Computed values

HfN (P63/mmc)
functional: DFT-PBE
lattice parameter a: 3.150 angstrom
c-axis length: 5.439 angstrom
density ρ: 13.68 g/cm³
average distance from each atom to its closest neighbor: 2.271 angstrom
smallest interatomic separation: 2.271 angstrom
measured: HfN (Fm-3m): density 14 g/cm³